{"compound": "O vacancy with 2 N in place of 2 O beside it near the interface of orthorhombic HfO2(100) on amorphous SiO2", "system": "at a depth of 0.7 Å in orthorhombic HfO2, measured from interface 1", "method": "r2SCAN", "remark": "one site in one model; a metastable level in HSE06; includes a wider rearrangement of the stack; the same calculation in HSE06 missed its lab check", "ε(+1/0) above the valence band of orthorhombic-phase HfO2 [eV]": 1.38}